We ran r²SCAN with HSE06 band edges on Pm_Ca in monoclinic calcium gallate (CaGa₂O₄) [P2₁/c, #14] (Wyckoff position 4e (0.46, 0.24, 0.15), at the chemical potential limit most favorable to the defect) (remark: further charges may be stable) and found that its defect formation energy at mid-gap is -0.73 eV.
We ran r²SCAN with HSE06 band edges on V on Hf's site in Ba2Hf3O8 [C2/m] (site 4h at 0 0.26 0.5, in the growth that favours it most) and found that its defect formation energy at mid-gap is 0.37 eV.
We ran r²SCAN with HSE06 band edges on Al_Ge in hexagonal Bi₂Ge₃O₉ [P6₃/m, #176] (growth conditions giving the lowest defect formation energy) and found that its defect formation energy at mid-gap is 0.48 eV.
When Nb_Mo in wolframite-type magnesium molybdate (growth conditions giving the lowest defect formation energy) is calculated with r²SCAN with HSE06 band edges, the defect formation energy at mid-gap is 1.00 eV.
When Gd_Hf in rhombohedral hafnium disulfide (HfS₂) [R3̄m, #166] (growth conditions giving the lowest defect formation energy) is calculated with r²SCAN+rVV10 with HSE06 band edges, the defect formation energy at mid-gap is 1.24 eV.
We ran r²SCAN with HSE06 band edges on Mn_Mg in tetragonal ordered Mg₀.₅Zn₀.₅S [P4̄m2, #115] (growth conditions giving the lowest defect formation energy) and found that its defect formation energy at mid-gap is 0.01 eV.
When interstitial O in epsilon-Bi2O3 [Pccn] (in the growth that favours it most) is calculated with r²SCAN with HSE06 band edges (remark: further charges may be stable), the defect formation energy at mid-gap is 1.30 eV.
We ran r²SCAN+rVV10 with HSE06 band edges on N_O in tetragonal Ba₂OTe [P4/nmm, #129] (growth conditions giving the lowest defect formation energy) and found that its defect formation energy at mid-gap is 1.14 eV.
When Mn on Zn's site in Cs3ZnH5 [I4/mcm] (in equilibrium with the phases into which the crystal would decompose) is calculated with r²SCAN with HSE06 band edges, the defect formation energy at mid-gap is 0.34 eV.
We ran r²SCAN with HSE06 band edges on Pm on Ba's site in Ba4TiN4 [P-1] (site 2i at 0.21 0.01 0.06, in equilibrium with the phases into which the crystal would decompose) (remark: further charges may be stable) and found that its defect formation energy at mid-gap is 0.25 eV.
When N_O in orthorhombic La₂O₈S₂Ta₃ [Pnnm, #58] (at (0.13, 0.55, 0), Wyckoff 4g, synthesis conditions most conducive to this defect) is calculated with r²SCAN with HSE06 band edges (remark: further charges may be stable), the defect formation energy at mid-gap is 0.09 eV.
When Cl on O's site in Zn2As2O7 [C2/c] (site 8f at 0.05 0.35 0.44, in the growth that favours it most) is calculated with r²SCAN with HSE06 band edges, the defect formation energy at mid-gap is 1.04 eV.
When Nb_Hf in cubic hafnium oxysulfide (HfOS) [P2₁3, #198] (growth conditions giving the lowest defect formation energy) is calculated with r²SCAN with HSE06 band edges, the defect formation energy at mid-gap is 1.18 eV.
When W_Ta in orthorhombic N₃TaZn₂ [Cmc2₁, #36] (at the chemical potentials of the host's decomposition phases) is calculated with r²SCAN with HSE06 band edges, the defect formation energy at mid-gap is 0.27 eV.
When Na on Ba's site in NaBa4Sb3O12 [Im-3m] (in the growth that favours it most) is calculated with r²SCAN with HSE06 band edges (remark: further charges may be stable), the defect formation energy at mid-gap is 1.43 eV.
We ran r²SCAN+rVV10 with HSE06 band edges on Mn on Cu's site in AgCuAl2Te4 [I-4] (in the growth that favours it most) and found that its defect formation energy at mid-gap is 0.67 eV.
We ran r²SCAN with HSE06 band edges on Ba_Zr in rhombohedral barium zirconate (BaZrO₃) [R3̄c, #167] (growth conditions giving the lowest defect formation energy) and found that its defect formation energy at mid-gap is 2.55 eV.
We ran r²SCAN with HSE06 band edges on Al on Sn's site in orthorhombic SrSnO3 [Pnma] (in the growth that favours it most) and found that its defect formation energy at mid-gap is 1.14 eV.
We ran r²SCAN with HSE06 band edges on Mg on Sc's site in RbBaScSi3O9 [P21/c] (in the growth that favours it most) (remark: further charges may be stable) and found that its defect formation energy at mid-gap is 0.28 eV.
We ran r²SCAN with HSE06 band edges on Nb_Mg in monoclinic Mg₂N₃Nb [C2/c, #15] (growth conditions giving the lowest defect formation energy) (remark: further charges may be stable) and found that its defect formation energy at mid-gap is -0.47 eV.
When Pr_Cd in orthorhombic BeCd₂O₃ [Cmc2₁, #36] (growth conditions giving the lowest defect formation energy) is calculated with r²SCAN with HSE06 band edges (remark: further charges may be stable), the defect formation energy at mid-gap is -0.66 eV.
When Inᵢ in orthorhombic indium titanate (In₂TiO₅) [Pnma, #62] (growth conditions giving the lowest defect formation energy) is calculated with r²SCAN with HSE06 band edges (remark: further charges may be stable), the defect formation energy at mid-gap is -0.44 eV.
We ran r²SCAN with HSE06 band edges on Dy_La in monoclinic lanthanum zirconate (La₂Zr₂O₇) [C2/m, #12] (growth conditions giving the lowest defect formation energy) and found that its defect formation energy at mid-gap is 0.33 eV.
When Te_Sc in rhombohedral O₁₂Sc₆Te [R3̄, #148] (growth conditions giving the lowest defect formation energy) is calculated with r²SCAN with HSE06 band edges (remark: further charges may be stable), the defect formation energy at mid-gap is 0.89 eV.